{"compound": "low-density a-InGaZnO4 (ρ = 5.24 g/cm³)", "system": "Zn atom (bonded to 4 O; 2.14 Å from the defect) at an O vacancy (charge 0; the missing O was bonded to 2 In and 2 Zn; nearest metals In at 1.7 Å, Zn at 1.9 Å, In at 2.1 Å, Zn at 2.1 Å and Ga at 3.4 Å)", "method": "HSE06 on r2SCAN geometries", "remark": "such values missed their lab check; a learned potential made the glass", "zinc-67 quadrupolar coupling C_Q [MHz]": 35.6}